First-principles data

r2SCAN+D3(BJ) predicts that C4H12Br4FeP [F-43m] ((001) biaxial strain, ε = +1%) has a volume of 15 Å³/atom.
r2SCAN+rVV10 gives Ba3CoC4 [C2/m] a volume of 20 Å³/atom.
r2SCAN+D3(BJ)-ATM predicts that NaLi2AgI4 [I-42m] has a volume of 35 Å³/atom.
DFT-PBEsol predicts that YCrO3 [Pnma] (+1.6% [100] uniaxial strain) (remark: not the ground state) has a volume of 11 Å³/atom.
SCAN+rVV10 gives Hf2Ti2Al3 [P6/mmm] a volume of 17 Å³/atom.
rVV10 gives C2As2F12N2Te4 [P21/c] (at a pressure of 0.5 GPa) a volume of 18 Å³/atom.
rVV10 predicts that C10H8Br2Cl2Bi2Pt [P-1] has a volume of 15 Å³/atom.
PBEsol+D3 predicts that MgHg5S2Te4 [P3m1] has a volume of 29 Å³/atom.
DFT (r2SCAN) predicts that In2Ga3Al2P7 [R3m] (+0.75% [1-100] uniaxial strain) has a volume of 22 Å³/atom.
DFT-PBEsol predicts that GaCoF6 [R-3] (+0.75% [0001] uniaxial strain) has a volume of 12 Å³/atom.
MACE-MPA-0 (machine-learned potential) predicts that SrCa2Pd9 [R-3m] has a volume of 19 Å³/atom.
DFT (r2SCAN) predicts that MgCd3S2Se2 [R3m] has a volume of 26 Å³/atom.